{"formula": "ordered WS1.5Se0.5", "sg": "R3m, rhombohedral", "case": "ordering with R3m symmetry, 15% of pairs unlike", "xc": "HISS+SOC", "remark": "doubtful: it includes the strain energy of another functional's geometry", "energy measured from that of the R3m ordering with an unlike-pair fraction of 20% [meV per atom]": 0.926}
{"formula": "Mg2HgZnS4", "sg": "R3m, rhombohedral", "case": "ordering with R3m symmetry, 30% of pairs unlike", "xc": "hybrid DFT (HSE06)", "energy measured from that of the R3m ordering with an unlike-pair fraction of 20% [meV per atom]": -0.090}
{"formula": "Ge4SSeTe2", "sg": "R3m, rhombohedral", "case": "ordering with R3m symmetry, 30% of pairs unlike", "xc": "SCAN", "remark": "doubtful: it includes the strain energy of another functional's geometry", "energy measured from that of the R3m ordering with an unlike-pair fraction of 20% [meV per atom]": -0.633}
{"formula": "Pb4SSe2Te", "sg": "R3m, rhombohedral", "case": "ordering with R3m symmetry, 30% of pairs unlike", "xc": "GFN1-xTB (tight binding)", "energy measured from that of the R3m ordering with an unlike-pair fraction of 20% [meV per atom]": 0.618}
{"formula": "Al5N2PAs2", "sg": "R3m, rhombohedral", "case": "ordering with R3m symmetry, 40% of pairs unlike", "xc": "SCAN+rVV10", "remark": "doubtful: it includes the strain energy of another functional's geometry", "energy measured from that of the R3m ordering with an unlike-pair fraction of 20% [meV per atom]": 0.296}
{"formula": "Ge4S2SeTe", "sg": "R3m, rhombohedral", "case": "ordering with R3m symmetry, 10% of pairs unlike", "xc": "MS1", "remark": "doubtful: it includes the strain energy of another functional's geometry", "energy measured from that of the R3m ordering with an unlike-pair fraction of 20% [meV per atom]": 2.433}
{"formula": "MgBe2Zn2S5", "sg": "R3m, rhombohedral", "case": "ordering with R3m symmetry, 30% of pairs unlike", "xc": "DFT (r2SCAN)", "energy measured from that of the R3m ordering with an unlike-pair fraction of 20% [meV per atom]": -1.726}
{"formula": "Hf2Nb2WC5", "sg": "R3m, rhombohedral", "case": "ordering with R3m symmetry, 10% of pairs unlike", "xc": "r²SCAN+SOC", "remark": "doubtful: it includes the strain energy of another functional's geometry", "energy measured from that of the R3m ordering with an unlike-pair fraction of 20% [meV per atom]": 21.35}
{"formula": "MgCdHg2Se4", "sg": "R3m, rhombohedral", "case": "ordering with R3m symmetry, 10% of pairs unlike", "xc": "hybrid DFT (HSE06)", "energy measured from that of the R3m ordering with an unlike-pair fraction of 20% [meV per atom]": -0.744}
{"formula": "GaAl2B2Sb5", "sg": "R3m, rhombohedral", "case": "ordering with R3m symmetry, 40% of pairs unlike", "xc": "PET-OMAD-S (machine-learned potential)", "energy measured from that of the R3m ordering with an unlike-pair fraction of 20% [meV per atom]": 4.047}
{"formula": "Cd2HgZn2Te5", "sg": "R3m", "case": "R3m order with 40% unlike pairs", "xc": "DFT (r2SCAN)", "energy measured from that of the R3m ordering with an unlike-pair fraction of 20% [meV per atom]": -0.791}